Computed values

crystal  symmetry  functional  remark  magnetization M [Bohr magnetons per atom]
Ca2PrMg4Ge4  Immm  r2SCAN  4f moments left out  0.00
Ba6O12Te  #148  r2SCAN  -  0.00